Task: estimate the DFT (r2SCAN) result for YRu2Si2 (space group I4/mmm, no. 139).
Answer: magnetic moment per atom 0.0 Bohr magnetons per atom

Q: What does r²SCAN+U give for Ca3In2O6 (space group Pmc2_1, no. 26)?
A: The magnetic moment per atom is 0.0 Bohr magnetons per atom.

Task: estimate the r²SCAN+rVV10 result for Y4BSe3 (space group Cmmm, no. 65).
Answer: magnetic moment per atom 0.0 Bohr magnetons per atom

Q: What does DFT (r2SCAN) give for LiYCu2P2 (space group P-3m1, no. 164)?
A: The magnetic moment per atom is 0.0 Bohr magnetons per atom.

Task: estimate the DFT (r2SCAN) result for Sr2PdPt2 (space group Immm).
Answer: magnetic moment per atom 0.0 Bohr magnetons per atom

Task: estimate the DFT (r2SCAN) result for orthorhombic dichromium boride.
Answer: magnetic moment per atom 0.0 Bohr magnetons per atom

Q: What does DFT (r2SCAN) give for ScRh6GeP3 (space group P-6, no. 174)?
A: The magnetic moment per atom is 0.0 Bohr magnetons per atom.

Task: estimate the DFT (r2SCAN) result for MgRh2S4 (space group Fd-3m, no. 227).
Answer: magnetic moment per atom 0.0 Bohr magnetons per atom